Computed values

| Compound | Space group | Functional | Remark | Photon energy hν at the 1 per micron onset of direct absorption [eV] | Computed absorption onset relative to the band gap [eV] | Photon energy hν at the 10 per micron onset of direct absorption [eV] | Optical absorption coefficient for vertical transitions at a wavelength of 589 nm [per μm] | Theoretical maximum power conversion efficiency of a 0.5 μm thick solar cell from direct absorption [%] |
|---|---|---|---|---|---|---|---|---|
| Li3AlGeO5 | Pna2_1 | r²SCAN shifted to the HSE06 gap | - | 6.12 | 0.07 | 7.03 | 0.00 | 0.0 |
| Cs2CeO3 | Cmc2_1 | r²SCAN shifted to the HSE06 gap | - | 4.07 | 0.08 | 4.23 | 0.00 | 0.0 |
| Na3DyBr6 | R3 | r²SCAN+rVV10 shifted to the HSE06 gap | 4f levels left out | 5.88 | 0.13 | 5.93 | 0.00 | 0.0 |
| YTiO3Br | C2/m | r²SCAN shifted to the HSE06 gap | - | 4.36 | 0.00 | 5.03 | 0.00 | 0.0 |
| Na3BiPu2S6 | C2/m | r²SCAN shifted to the HSE06 gap | - | 3.00 | 0.17 | 4.38 | 0.00 | 5.0 |
| AmCm(PO4)2 | I-4m2 | r²SCAN shifted to the HSE06 gap | - | 3.49 | 0.05 | 6.22 | 0.00 | 0.8 |
| CaNp(PO4)2 | C2 | r²SCAN shifted to the HSE06 gap | - | 3.63 | 0.11 | 5.12 | 0.00 | 0.9 |
| CsLiPdF6 | P312 | r²SCAN shifted to the HSE06 gap | - | 4.61 | 0.06 | 4.74 | 0.00 | 0.0 |
| CH8BN | Pnma | r²SCAN+rVV10 shifted to the HSE06 gap | - | 7.84 | 0.13 | 8.50 | 0.00 | 0.0 |
| Ca5Mn8O13 | R3m | r²SCAN+U shifted to the HSE06 gap | - | 3.90 | 0.78 | 4.91 | 0.00 | 0.7 |
| NaPrCr2O8 | I-4m2 | r²SCAN shifted to the HSE06 gap | 4f levels left out | 3.78 | 0.16 | 4.23 | 0.00 | 0.3 |
| K3EuV2O8 | P2_1/m | r²SCAN shifted to the HSE06 gap | - | 3.38 | 0.16 | 6.67 | 0.00 | 1.8 |
| C12H18 | R-3 | r²SCAN+rVV10 shifted to the HSE06 gap | - | 4.97 | 0.03 | 5.02 | 0.00 | 0.0 |
| K5CmMo4O16 | P2/m | r²SCAN shifted to the HSE06 gap | - | 5.14 | 0.14 | 5.38 | 0.00 | 0.0 |
| AgBiMo2O8 | I-4 | r²SCAN shifted to the HSE06 gap with spin–orbit coupling | - | 3.10 | 0.10 | 4.02 | 0.00 | 3.3 |
| Rb5ScO4 | Pmmn | r²SCAN shifted to the HSE06 gap | - | 4.10 | 0.98 | 4.72 | 0.00 | 0.2 |